| crystal | space group | case | theory | remark | result |
|---|---|---|---|---|---|
| thermally activated (plasma-free) ALD of Mo₃Si on Mo₃Si(110) with Si termination, half-cycles in the order MoI₄, SiH₂Cl₂ | - | doses: 10 Pa for 2 s then 100 Pa for 10 s, with 5 s purges | a mean-field microkinetic model on optB88-vdW//rev-vdW-DF2 (worse than guessing on published processes) | this model missed its lab check; growth from the precursor alone may be false; some by-products' volatility is assumed; self-limited growth, off the film's composition; the amount may depend on the film's assumed reach | net Mo growth per cycle (200 °C) 15 atoms/nm²; net Si growth per cycle (200 °C) 30 atoms/nm² |
| InAs | - | substitutional Er on the In site, 1 × 10²⁰ neutral defects per cubic centimeter | r2SCAN + T-matrix and Boltzmann transport | this method missed its lab check; the host's gap nearly or wholly closes in this functional | reduction of the lattice thermal conductivity at 300 K 43 %; added thermal resistivity at 300 K 32 m K/kW |
| 3C-SiC | F-43m | P on C's site, charge +1, no free-carrier scattering, 1e20 defects/cm³ | r2SCAN + T-matrix and Boltzmann transport | this method missed its lab check on dopants that give free carriers; may not be converged in the phonon mesh | lattice thermal conductivity at 300 K (with only the defect's mass change) 400 W/(m K) |
| gaseous OsO3 | - | name: osmium trioxide | B2GP-PLYP-D3(BJ)//ωB97X-D3(BJ) | not checked against measurements | vertical electron affinity 1.77 eV; adiabatic electron affinity 2.19 eV; anion vertical detachment energy 2.29 eV |
| an extra Al atom in amorphous SiBCN with 8% H | - | mean over cells' lowest sites | DD-PBE0 on r2SCAN geometries | not checked against measurements; the glass is a bond-switching model; the guest binds to a flaw of the glass in some cells; a charge between them is left out, as it didn't stay on the guest | transition level above valence band (+3/+1) 0.95 eV |
| zinc blende SiGe | - | interstitial F (Fᵢ), ordered-alloy cell, N↑ − N↓ equivalent to 0 μB with defect charge +1 and 1 μB with defect charge 0 | HSE06 + one-dimensional multiphonon theory | the same atoms are lower as another defect; one charge is never the lowest (negative U); such values missed their lab check badly, and real capture can be far faster | direct multiphonon capture cross-section at 300 K (hole capture at charge 0) 2.6e-18 cm²; direct multiphonon capture cross-section at 150 K (hole capture at charge 0) 2.6e-20 cm²; direct multiphonon capture cross-section at 450 K (hole capture at charge 0) 2.4e-17 cm²; direct multiphonon capture coefficient at 300 K (hole capture at charge 0) 4.5e-11 cm³/s; activation energy of the capture cross-section near 300 K (hole capture at charge 0) 0.16 eV |
| gaseous TiCl3(NH3) | - | name: amminetrichlorotitanium | ωB97X-D3(BJ) | - | largest Cl-Ti-N angle 98 degrees |
| the gas-phase reaction Hf(CH3O)(MeCp)2(CH3) + SiH3OH → Hf(OSiH3)(MeCp)2(CH3) + CH3OH | - | second reactant: a molecular model of a lone silanol, in its smallest model; surface modeled: silica | ωB97M-V//ωB97X-D3(BJ) | not checked against measurements | reaction enthalpy at 298 K -25.0 kJ/mol; Gibbs energy of reaction at 100 °C and 1 bar -21.5 kJ/mol; Gibbs energy of reaction at 200 °C and 1 bar -20.3 kJ/mol; Gibbs energy of reaction at 300 °C and 1 bar -19.0 kJ/mol; Gibbs energy of reaction at 400 °C and 1 bar -17.6 kJ/mol |